Relaxed structures from a DFT study of Ta on Si's site at the 30° Shockley partial in Si (Fd-3m)

They can include metastable forms and reference structures, such as a clean host or a free molecule. Learned potentials proposed many of the starting structures, and made any amorphous part.

The defect in the dipole's cell (Si575Ta, charge +1), relaxed in r2SCAN:
576
Lattice="20.5541 -18.8822 0.9265 19.5229 18.8822 -0.7957 0 0 15.3992" pbc="T T T"
Si 11.99 9.025 -0.316
Si 27.567 9.823 -0.263
Si 25.384 6.671 -0.168
Si 25.362 9.02 -0.183
Si 14.231 9.803 -0.204
Si 14.257 12.171 -0.19
Si 16.551 3.53 -0.08
Si 23.234 3.529 -0.057
Si 16.5 5.886 -0.149
Si 23.175 5.881 -0.118
Si 18.725 6.665 -0.12
Si 18.706 9.021 -0.139
Si 20.929 9.805 -0.134
Si 20.939 12.161 -0.11
Si 16.499 12.944 -0.122
Si 23.157 12.949 -0.135
Si 16.559 15.304 -0.058
Si 23.192 15.305 -0.071
Si 21.026 2.739 -0.035
Si 18.799 16.102 -0.026
Si 12.379 -0.411 0.143
Si 18.926 -0.397 0.092
Si 25.752 -0.369 0.102
Si 14.552 0.388 0.073
Si 21.134 0.386 0.08
Si 28.018 0.43 0.087
Si 19.055 -2.749 0.187
Si 12.423 -2.778 0.266
Si 25.794 -2.724 0.279
Si 28.088 -6.66 0.411
Si 10.288 -6.033 0.433
Si 10.284 -3.725 0.434
Si 30.32 -5.843 0.511
Si 30.323 -3.449 0.459
Si 8.049 -6.727 0.555
Si 5.875 -2.772 0.667
Si 32.616 -2.792 0.754
Si 5.947 -0.392 0.843
Si 3.781 0.409 0.934
Si 32.698 -0.444 1.013
Si 39.535 -0.412 1.063
Si 37.339 0.402 1.093
Si 4.06 2.763 1.158
Si 6.33 3.529 1.241
Si 6.374 5.893 1.319
Si 30.805 2.936 1.439
Si 33.077 3.587 1.413
Si 33.123 5.943 1.476
Si 8.624 6.644 1.52
Si 28.702 6.708 1.613
Si 28.691 9.051 1.635
Si 10.873 9.835 1.582
Si 9.183 -0.624 1.715
Si 10.949 2.693 1.681
Si 13.135 5.877 1.683
Si 26.506 5.892 1.746
Si 15.356 9.026 1.735
Si 13.173 3.514 1.765
Si 26.56 3.539 1.808
Si 19.843 5.879 1.814
Si 15.366 6.664 1.76
Si 22.06 6.663 1.805
Si 22.037 9.015 1.787
Si 17.588 9.805 1.782
Si 24.253 9.799 1.75
Si 24.253 12.148 1.772
Si 17.606 12.165 1.806
Si 19.835 12.95 1.823
Si 17.682 2.742 1.868
Si 24.36 2.741 1.868
Si 19.9 3.525 1.875
Si 19.885 15.307 1.892
Si 22.11 16.105 1.877
Si 15.601 -0.4 2.046
Si 22.296 -0.4 1.993
Si 11.244 0.367 2.038
Si 17.808 0.39 2.011
Si 24.508 0.389 1.967
Si 17.958 -16.111 2.078
Si 20.188 -15.316 2.071
Si 20.24 -12.957 2.145
Si 20.186 -3.534 2.119
Si 15.729 -2.754 2.131
Si 22.406 -2.752 2.128
Si 29.246 -0.208 2.121
Si 15.816 -12.162 2.19
Si 22.472 -12.171 2.165
Si 15.817 -9.808 2.223
Si 22.494 -9.808 2.197
Si 18.037 -9.027 2.189
Si 24.73 -9.023 2.247
Si 18.017 -6.672 2.179
Si 24.732 -6.653 2.229
Si 13.572 -5.904 2.241
Si 20.237 -5.889 2.172
Si 13.529 -3.551 2.192
Si 26.965 -3.468 2.238
Si 11.388 -9.063 2.345
Si 26.971 -5.85 2.31
Si 9.168 -2.883 2.325
Si 29.21 -2.613 2.337
Si 29.198 -9.855 2.406
Si 11.376 -6.724 2.369
Si 31.442 -6.665 2.47
Si 6.941 -5.955 2.496
Si 6.96 -3.617 2.542
Si 33.69 -5.911 2.65
Si 33.734 -3.541 2.717
Si 7.251 0.366 2.692
Ta 31.538 0.969 2.703
Si 35.998 -2.794 2.8
Si 2.71 -0.408 2.851
Si 0.518 0.4 2.899
Si 36.225 -0.434 2.988
Si 34.055 0.42 3.111
Si 7.475 2.705 3.149
Si 34.172 2.804 3.325
Si 32.03 6.714 3.422
Si 9.746 3.431 3.537
Si 29.808 3.623 3.515
Si 9.751 5.822 3.479
Si 29.814 5.964 3.525
Si 11.99 9.026 3.535
Si 11.987 6.645 3.58
Si 14.228 9.811 3.646
Si 27.58 9.813 3.58
Si 14.319 2.734 3.731
Si 27.648 2.742 3.745
Si 16.495 5.88 3.701
Si 23.182 5.88 3.727
Si 18.721 6.662 3.73
Si 25.392 6.673 3.676
Si 18.706 9.02 3.709
Si 25.368 9.023 3.664
Si 20.93 9.805 3.714
Si 14.248 12.182 3.665
Si 20.944 12.163 3.737
Si 23.166 12.95 3.712
Si 16.49 12.951 3.73
Si 21.03 2.739 3.809
Si 16.545 3.523 3.771
Si 23.238 3.527 3.785
Si 16.543 15.312 3.806
Si 23.214 15.308 3.773
Si 18.782 16.103 3.827
Si 18.964 -0.397 3.926
Si 25.564 -0.395 3.936
Si 21.171 0.387 3.91
Si 27.76 0.382 3.871
Si 21.271 -16.115 3.987
Si 16.881 -15.303 4.026
Si 23.514 -15.321 4.015
Si 19.062 -2.751 4.032
Si 12.228 -0.429 4.048
Si 14.442 0.385 3.952
Si 23.573 -12.962 4.092
Si 16.91 -12.947 4.103
Si 19.136 -12.17 4.079
Si 19.144 -9.812 4.111
Si 21.37 -9.031 4.118
Si 21.354 -6.675 4.105
Si 16.905 -5.892 4.105
Si 23.582 -5.896 4.137
Si 16.852 -3.539 4.055
Si 23.537 -3.54 4.074
Si 12.417 -2.774 4.123
Si 25.759 -2.743 4.118
Si 25.816 -12.188 4.16
Si 12.507 -9.833 4.241
Si 25.843 -9.82 4.185
Si 14.712 -9.031 4.161
Si 14.694 -6.68 4.154
Si 28.083 -9.042 4.303
Si 28.092 -6.661 4.261
Si 10.245 -5.913 4.29
Si 10.226 -3.552 4.297
Si 30.339 -3.463 4.306
Si 8.046 -6.723 4.403
Si 30.33 -5.85 4.365
Si 5.916 -2.792 4.508
Si 32.615 -2.749 4.646
Si 6.127 -0.43 4.63
Si 3.918 0.392 4.736
Si 39.457 -0.408 4.926
Si 32.899 -0.41 5.016
Si 37.25 0.4 4.985
Si 4.079 2.755 4.996
Si 30.769 0.543 5.086
Si 6.343 3.519 5.074
Si 6.382 5.887 5.159
Si 33.116 3.621 5.289
Si 33.132 5.961 5.33
Si 30.92 2.853 5.426
Si 8.629 6.644 5.365
Si 10.874 9.835 5.434
Si 10.922 2.679 5.546
Si 13.126 5.865 5.535
Si 28.701 6.697 5.482
Si 28.691 9.043 5.487
Si 13.159 3.498 5.619
Si 26.498 5.897 5.599
Si 15.36 6.657 5.609
Si 22.062 6.662 5.65
Si 15.354 9.021 5.58
Si 22.037 9.014 5.634
Si 17.588 9.802 5.628
Si 24.252 9.797 5.598
Si 24.25 12.145 5.625
Si 17.687 2.742 5.713
Si 24.342 2.742 5.723
Si 19.903 3.524 5.721
Si 26.536 3.548 5.655
Si 19.846 5.878 5.66
Si 17.609 12.162 5.65
Si 19.838 12.95 5.668
Si 19.891 15.308 5.732
Si 22.118 16.107 5.714
Si 17.834 0.39 5.831
Si 17.937 -16.116 5.941
Si 20.172 -15.32 5.923
Si 15.636 -0.401 5.85
Si 22.258 -0.402 5.866
Si 28.826 -0.427 5.859
Si 24.456 0.39 5.85
Si 20.229 -12.962 5.998
Si 15.823 -12.154 6.049
Si 22.461 -12.177 6.017
Si 22.482 -9.818 6.047
Si 18.038 -9.025 6.042
Si 18.016 -6.671 6.034
Si 20.234 -5.891 6.025
Si 13.536 -3.556 6.04
Si 20.181 -3.536 5.97
Si 15.734 -2.755 5.972
Si 22.399 -2.755 5.98
Si 11.092 0.348 5.989
Si 15.821 -9.804 6.077
Si 24.716 -9.042 6.098
Si 24.707 -6.681 6.078
Si 13.576 -5.909 6.083
Si 26.899 -3.536 6.083
Si 11.386 -9.068 6.17
Si 11.379 -6.73 6.168
Si 26.939 -5.898 6.158
Si 29.136 -2.745 6.173
Si 29.199 -9.855 6.254
Si 31.444 -6.665 6.326
Si 6.935 -5.958 6.349
Si 9.144 -2.873 6.303
Si 6.943 -3.621 6.419
Si 33.687 -5.902 6.51
Si 33.732 -3.531 6.592
Si 2.759 -0.405 6.639
Si 7.09 0.395 6.643
Si 35.991 -2.768 6.666
Si 0.56 0.399 6.697
Si 36.131 -0.403 6.906
Si 9.141 -0.62 6.957
Si 33.927 0.44 7.018
Si 7.446 2.724 7.018
Si 34.163 2.795 7.18
Si 9.744 5.828 7.332
Si 32.022 6.725 7.277
Si 9.731 3.44 7.392
Si 29.817 3.578 7.401
Si 29.817 5.929 7.389
Si 11.983 6.644 7.431
Si 11.992 9.023 7.384
Si 27.569 9.817 7.42
Si 16.501 5.883 7.548
Si 25.382 6.672 7.528
Si 25.362 9.02 7.514
Si 14.232 9.805 7.492
Si 14.259 12.173 7.508
Si 14.333 2.734 7.577
Si 27.639 2.765 7.581
Si 16.553 3.527 7.618
Si 23.226 3.529 7.639
Si 23.173 5.881 7.578
Si 18.726 6.663 7.578
Si 18.707 9.02 7.557
Si 20.93 9.804 7.562
Si 20.939 12.161 7.586
Si 16.5 12.948 7.575
Si 23.157 12.948 7.562
Si 16.561 15.307 7.645
Si 23.192 15.305 7.625
Si 21.019 2.738 7.662
Si 18.801 16.103 7.672
Si 21.279 -16.117 7.828
Si 12.382 -0.412 7.843
Si 18.922 -0.398 7.789
Si 25.579 -0.405 7.786
Si 14.556 0.387 7.773
Si 21.128 0.385 7.775
Si 27.766 0.416 7.756
Si 16.865 -15.312 7.893
Si 23.522 -15.325 7.853
Si 23.576 -12.966 7.935
Si 19.131 -12.172 7.933
Si 16.845 -3.536 7.907
Si 23.527 -3.542 7.927
Si 19.054 -2.751 7.885
Si 16.909 -12.955 7.96
Si 25.82 -12.197 8.005
Si 19.145 -9.815 7.963
Si 25.841 -9.828 8.033
Si 14.707 -9.029 8.013
Si 21.369 -9.033 7.97
Si 14.684 -6.679 8.007
Si 21.353 -6.677 7.957
Si 16.896 -5.89 7.958
Si 23.578 -5.899 7.988
Si 12.424 -2.779 7.965
Si 25.75 -2.755 7.974
Si 12.492 -9.811 8.093
Si 28.083 -6.669 8.113
Si 10.288 -6.034 8.131
Si 10.284 -3.725 8.133
Si 28.081 -9.048 8.153
Si 8.05 -6.73 8.244
Si 30.321 -5.852 8.216
Si 30.324 -3.463 8.17
Si 5.875 -2.771 8.361
Si 32.594 -2.721 8.514
Si 5.944 -0.39 8.535
Si 3.777 0.41 8.624
Si 39.543 -0.41 8.746
Si 37.352 0.399 8.79
Si 4.058 2.763 8.855
Si 6.328 3.528 8.939
Si 32.803 -0.375 8.951
Si 6.373 5.892 9.018
Si 33.107 3.618 9.138
Si 33.132 5.955 9.178
Si 8.624 6.643 9.22
Si 30.902 2.874 9.339
Si 28.688 6.736 9.308
Si 28.684 9.071 9.328
Si 10.875 9.831 9.282
Si 9.181 -0.623 9.413
Si 10.949 2.692 9.38
Si 13.136 5.875 9.382
Si 26.498 5.903 9.447
Si 15.36 9.021 9.428
Si 24.252 9.8 9.448
Si 13.174 3.513 9.464
Si 26.537 3.55 9.509
Si 19.843 5.878 9.513
Si 15.368 6.66 9.456
Si 22.06 6.663 9.504
Si 22.037 9.016 9.485
Si 17.591 9.803 9.478
Si 24.252 12.149 9.47
Si 17.61 12.162 9.501
Si 19.838 12.949 9.521
Si 17.683 2.742 9.568
Si 24.342 2.744 9.569
Si 19.9 3.524 9.577
Si 19.891 15.306 9.587
Si 22.114 16.105 9.574
Si 15.606 -0.399 9.748
Si 22.26 -0.402 9.707
Si 28.818 -0.386 9.713
Si 11.243 0.366 9.737
Si 17.815 0.39 9.716
Si 24.455 0.391 9.691
Si 17.966 -16.116 9.785
Si 20.19 -15.318 9.77
Si 20.239 -12.961 9.846
Si 20.18 -3.536 9.821
Si 15.731 -2.753 9.831
Si 22.396 -2.755 9.833
Si 15.821 -12.152 9.899
Si 22.469 -12.179 9.865
Si 15.822 -9.803 9.926
Si 22.485 -9.819 9.897
Si 18.039 -9.023 9.891
Si 24.718 -9.042 9.947
Si 18.017 -6.671 9.881
Si 24.707 -6.681 9.929
Si 13.573 -5.902 9.941
Si 20.234 -5.89 9.874
Si 13.531 -3.549 9.892
Si 26.898 -3.533 9.937
Si 11.386 -9.058 10.047
Si 26.938 -5.895 10.01
Si 9.168 -2.883 10.024
Si 29.122 -2.715 10.024
Si 30.883 0.615 9.959
Si 29.198 -9.857 10.106
Si 11.377 -6.721 10.068
Si 31.45 -6.67 10.17
Si 6.94 -5.953 10.187
Si 6.958 -3.615 10.236
Si 33.699 -5.914 10.349
Si 33.748 -3.549 10.414
Si 7.246 0.365 10.39
Si 36.014 -2.78 10.5
Si 2.716 -0.408 10.544
Si 0.528 0.4 10.589
Si 36.291 -0.424 10.706
Si 34.131 0.386 10.782
Si 7.473 2.704 10.848
Si 34.203 2.764 10.999
Si 32.027 6.725 11.121
Si 9.745 3.429 11.236
Si 29.783 3.73 11.216
Si 9.75 5.821 11.179
Si 29.786 6.039 11.232
Si 11.992 9.023 11.235
Si 11.986 6.643 11.28
Si 14.233 9.798 11.341
Si 27.571 9.834 11.272
Si 14.319 2.735 11.431
Si 27.653 2.77 11.429
Si 16.495 5.881 11.401
Si 23.179 5.883 11.43
Si 18.722 6.663 11.43
Si 25.386 6.678 11.379
Si 18.707 9.02 11.408
Si 25.365 9.029 11.365
Si 20.93 9.805 11.414
Si 14.26 12.163 11.353
Si 20.945 12.163 11.437
Si 16.498 12.943 11.427
Si 23.167 12.95 11.412
Si 21.028 2.74 11.514
Si 16.546 3.524 11.472
Si 23.233 3.529 11.491
Si 16.558 15.302 11.494
Si 23.214 15.308 11.473
Si 18.794 16.102 11.524
Si 18.967 -0.394 11.64
Si 21.174 0.389 11.636
Si 27.708 0.406 11.611
Si 21.274 -16.116 11.687
Si 16.883 -15.31 11.731
Si 23.516 -15.321 11.716
Si 19.064 -2.748 11.738
Si 12.228 -0.427 11.747
Si 25.536 -0.396 11.652
Si 14.443 0.385 11.652
Si 16.919 -12.954 11.803
Si 23.574 -12.962 11.793
Si 19.138 -12.169 11.779
Si 19.147 -9.812 11.812
Si 21.371 -9.031 11.819
Si 21.353 -6.674 11.807
Si 16.907 -5.888 11.807
Si 23.579 -5.896 11.839
Si 16.855 -3.536 11.757
Si 23.53 -3.54 11.779
Si 12.417 -2.772 11.822
Si 25.75 -2.746 11.827
Si 25.816 -12.189 11.861
Si 12.51 -9.826 11.941
Si 25.842 -9.821 11.885
Si 14.715 -9.022 11.861
Si 14.696 -6.674 11.855
Si 28.083 -9.043 12.003
Si 28.091 -6.664 11.96
Si 10.244 -5.91 11.989
Si 10.225 -3.55 11.997
Si 30.343 -3.46 12.001
Si 8.041 -6.708 12.098
Si 30.33 -5.848 12.055
Si 5.917 -2.795 12.208
Si 32.632 -2.748 12.332
Si 6.124 -0.431 12.331
Si 3.914 0.391 12.438
Si 30.944 0.608 12.42
Si 39.504 -0.412 12.633
Si 32.999 -0.416 12.67
Si 37.318 0.397 12.679
Si 4.079 2.755 12.697
Si 6.343 3.518 12.775
Si 33.141 3.619 12.945
Si 6.383 5.887 12.86
Si 30.943 2.874 13.024
Si 33.146 5.957 13.017
Si 8.629 6.643 13.065
Si 10.873 9.837 13.132
Si 10.921 2.679 13.245
Si 13.126 5.865 13.236
Si 28.676 6.767 13.171
Si 28.679 9.092 13.187
Si 13.158 3.498 13.319
Si 26.498 5.904 13.3
Si 15.361 6.656 13.31
Si 15.355 9.019 13.282
Si 22.037 9.016 13.336
Si 17.589 9.8 13.33
Si 24.251 9.798 13.301
Si 24.249 12.146 13.327
Si 17.687 2.744 13.416
Si 24.348 2.743 13.424
Si 19.903 3.527 13.426
Si 26.54 3.548 13.35
Si 19.845 5.88 13.363
Si 22.061 6.664 13.353
Si 17.611 12.16 13.351
Si 19.84 12.949 13.37
Si 19.894 15.306 13.433
Si 22.121 16.106 13.417
Si 29.02 -0.341 13.461
Si 17.831 0.393 13.537
Si 17.954 -16.117 13.639
Si 20.181 -15.316 13.626
Si 15.634 -0.4 13.553
Si 22.291 -0.396 13.591
Si 24.504 0.395 13.595
Si 20.236 -12.958 13.697
Si 22.466 -12.171 13.718
Si 15.83 -12.146 13.74
Si 22.488 -9.811 13.748
Si 18.043 -9.019 13.742
Si 18.021 -6.666 13.735
Si 20.239 -5.885 13.727
Si 13.536 -3.552 13.741
Si 20.188 -3.53 13.675
Si 15.734 -2.753 13.673
Si 22.408 -2.749 13.69
Si 11.09 0.348 13.688
Si 15.827 -9.798 13.775
Si 24.723 -9.031 13.798
Si 24.719 -6.667 13.778
Si 13.578 -5.903 13.783
Si 26.928 -3.507 13.781
Si 11.388 -9.06 13.869
Si 11.381 -6.724 13.869
Si 26.954 -5.876 13.855
Si 29.165 -2.685 13.851
Si 29.2 -9.855 13.955
Si 31.444 -6.662 14.02
Si 9.143 -2.873 14.003
Si 6.935 -5.958 14.053
Si 6.942 -3.621 14.122
Si 33.7 -5.931 14.195
Si 33.755 -3.573 14.248
Si 7.087 0.393 14.345
Si 36.007 -2.785 14.35
Si 2.767 -0.406 14.351
Si 0.57 0.398 14.412
Si 36.198 -0.425 14.583
Si 9.139 -0.62 14.658
Si 34.008 0.403 14.652
Si 7.446 2.722 14.719
Si 34.16 2.765 14.853
Si 29.778 3.661 14.929
Si 9.743 5.827 15.032
Si 29.812 5.989 15.046
Si 32.035 6.726 14.961
Si 9.73 3.439 15.093
Si 11.983 6.645 15.131
Si 14.331 2.735 15.277
Si 27.66 2.754 15.269
Si 21.284 -16.116 15.531
Si 16.857 -15.314 15.582
Si 23.526 -15.323 15.557
Si 23.579 -12.963 15.636
Si 19.134 -12.169 15.63
Si 16.846 -3.534 15.607
Si 23.56 -3.52 15.629
Si 16.91 -12.956 15.651
Si 25.822 -12.193 15.705
Si 19.15 -9.811 15.662
Si 25.845 -9.823 15.733
Si 14.71 -9.024 15.709
Si 21.376 -9.024 15.67
Si 14.686 -6.675 15.706
Si 21.367 -6.666 15.657
Si 16.897 -5.887 15.657
Si 23.596 -5.88 15.689
Si 12.499 -9.809 15.791
Si 28.083 -9.042 15.853
